Computed values

| Compound | System | Method | Ionization energy [eV] |
|---|---|---|---|
| diamond (C) | (111) surface plane, 12.3 Å film, hydrogen-capped | rSCAN | 3.64 |